AMSET (on r2SCAN's bands) run on K2Na2ZnAs2 (R-3m, No. 166) finished: μe in the photodiode = 67.9 cm² V⁻¹ s⁻¹, photodiode hole mobility μh = 3.9 cm² V⁻¹ s⁻¹
AMSET (on HSE06's bands) run on RbNbS2 (P-6m2, No. 187), wavelength: 850, thickness: 1500, diameter: 20, bias: 2, gap: HSE06, bands: hse06 finished: μe in the photodiode = 104.6 cm² V⁻¹ s⁻¹, photodiode hole mobility μh = 145.0 cm² V⁻¹ s⁻¹